Within HSE06 hybrid DFT, Mn2EuKO6 (P4/mmm) is found to have a maximum local magnetic moment of 5.96 μ_B and a J_s of 0.00 T.
Na3GdMn2O6 (P-1) was studied in r²SCAN+U+rVV10, where its maximum local magnetic moment equals 6.82 μ_B, its J_s equals 0.00 T and its E(lowest non-FM order) − E(FM) equals -25 meV per magnetic atom.
Within r²SCAN+U, VOF (Pca21) is found to have a maximum local magnetic moment of 1.53 μ_B, a J_s of 0.71 T and an E(lowest non-FM order) − E(FM) of 2 meV per magnetic atom.
Within r2SCAN meta-GGA, Fe3Co3Pd2 (R-3m) is found to have a maximum local magnetic moment of 3.16 μ_B, a J_s of 1.79 T, an abs((N_↑ − N_↓)/(N_↑ + N_↓)) at E_F of 58 % and an E(lowest non-FM order) − E(FM) of 175 meV per magnetic atom.
BaReP2O8 (C2/m) was studied in r2SCAN meta-GGA, where its maximum local magnetic moment equals 1.43 μ_B, its J_s equals 0.00 T and its E(lowest non-FM order) − E(FM) equals -19 meV per magnetic atom.
RuZrCl8 (P-1) was studied in r²SCAN+rVV10, where its maximum local magnetic moment equals 1.11 μ_B, its J_s equals 0.00 T and its E(lowest non-FM order) − E(FM) equals -1 meV per magnetic atom.
Within r2SCAN meta-GGA, MnBa3N3 (P63/m) is found to have a maximum local magnetic moment of 0.96 μ_B, a J_s of 0.00 T, an abs((N_↑ − N_↓)/(N_↑ + N_↓)) at E_F of 0.0 % and an E(lowest non-FM order) − E(FM) of -9 meV per magnetic atom.
Within r2SCAN meta-GGA, RuCr3Ba2As4 (C2/m) is found to have a maximum local magnetic moment of 3.16 μ_B, a J_s of 0.00 T, an abs((N_↑ − N_↓)/(N_↑ + N_↓)) at E_F of 0.0 % and an E(lowest non-FM order) − E(FM) of -29 meV per magnetic atom.